We ran r2SCAN on Zn and Ti co-doped wurtzite AlN (8.33% and 8.33% of cation sites, respectively) ((0001)-oriented film at 0% biaxial strain, single Al40Zn4Ti4N48 special quasirandom structure) (remark: the same calculation in r2SCAN+rVV10 missed its lab check) and found that its electromechanical coupling kt² is 7.7 %.
We ran PBEsol on wurtzite ZnO with 25% Be on the cation sublattice ((0001)-oriented film at -3% biaxial strain, single Zn36Be12O48 special quasirandom structure) (remark: not checked against measurements; functionals disagree widely) and found that its electromechanical coupling kt² is 0.2 %.